First-principles data

| Compound | Symmetry | Method | Remark | CBM effective mass [m0] |
|---|---|---|---|---|
| Ta₃VO₁₀ | Amm2 | r²SCAN+rVV10 | doubtful | 1.57 |
| YScInN₃ | P3m1 | vdW-DF2 | - | 0.52 |